ordered Li2Sn0.5Ge0.5O3 [C2]
functional: DFT (r2SCAN)
formation enthalpy: -2.1 eV atom⁻¹